CdI2-type FeBr2 (P-3m1), -1% uniaxial strain along [11-20]
functional: rev-vdW-DF2
average lateral strain: 0.252 %

TiNb₂CN₂ (P3m1, No. 156), +2.4% uniaxial strain along [11-20]
functional: r²SCAN
average lateral strain: -0.721 %